DFT results

DFT-PBE run on Zr2Pt2InSb (I-42d) finished: volume = 22 Å³/atom
DFT-PBE run on Ta4VSiB2 (I4/mcm) finished: volume = 14 Å³/atom
DFT-r2SCAN run on Os2TaGa (Fm-3m) finished: volume = 15 Å³/atom
DFT-r2SCAN run on orthorhombic LaNi4Cu2Ge2 (lanthanum nickel copper germanide) (Cmcm) finished: volume = 15 Å³/atom